Simulation summary

When Ba<sub>3</sub>Sc<sub>2</sub>PuO<sub>9</sub> in P-3m1, No. 164 is calculated with r²SCAN+U, the d<sub>NN</sub>(Sc–O) is 2.03 Å, the d<sub>NN</sub>(Pu–O) is 2.06 Å and the d<sub>NN</sub>(Ba–O) is 2.88 Å.
When MgRh<sub>2</sub>Sb in Fm-3m, No. 225 is calculated with r2SCAN, the mean Bader basin volume V<sub>Bader</sub> of Mg is 5.1 Å^3, the mean Bader basin volume V<sub>Bader</sub> of Rh is 19.6 Å^3 and the mean Bader basin volume V<sub>Bader</sub> of Sb is 18.5 Å^3.
We ran r2SCAN on La<sub>2</sub>Sc<sub>3</sub> in R-3m, No. 166 and found that its plasma frequency is 2.71 eV, its r.m.s. Fermi speed is 2.85 ×10⁵ m/s, its product of electrical resistivity ρ and carrier mean free path λ is 20.8 ×10⁻¹⁶ Ω m², its smallest principal plasma frequency is 1.78 eV, its max. plasma freq. is 3.07 eV and its ρλ product along the best axis is 16.8 ×10⁻¹⁶ Ω m².
We ran r2SCAN on Sr<sub>2</sub>Ni<sub>2</sub>Ir in C2/c, No. 15 and found that its interband part of Im ε(ω) at a photon energy of 0.5 eV is 38, its interband part of Im ε(ω) at a photon energy of 0.75 eV is 30, its interband part of Im ε(ω) at a photon energy of 1 eV is 29, its interband part of Im ε(ω) at a photon energy of 1.25 eV is 21, its interband part of Im ε(ω) at a photon energy of 1.5 eV is 20 and its interband part of Im ε(ω) at a photon energy of 2 eV is 14.
We ran r2SCAN on Yb<sub>2</sub>Pt(BO<sub>3</sub>)<sub>2</sub> in P-1, No. 2 and found that its average volume per atom is 12 A^3/atom.
We ran r2SCAN on Ti2NbZn6 in P6/mmm and found that its Ti 3d PDOS per atom integrated over occupied states is 3.2, its centre of gravity of the occupied Ti 3d states with respect to the Fermi energy is -1.44 eV, its Nb 4d PDOS per atom integrated over occupied states is 4.9, its centre of gravity of the occupied Nb 4d states with respect to the Fermi energy is -1.95 eV, its Zn 3d PDOS per atom integrated over occupied states is 9.9 and its centre of gravity of the occupied Zn 3d states with respect to the Fermi energy is -7.38 eV.
We ran r²SCAN + spin-orbit coupling on BeInPO<sub>4</sub> in Pna2<sub>1</sub>, No. 33 and found that its spin splitting of the valence band is 0.00 meV and its conduction-band spin splitting is 0.00 meV.
When TiV<sub>2</sub>Al in F-43m, No. 216 is calculated with r2SCAN, the enthalpy of formation is -0.2 eV atom⁻¹.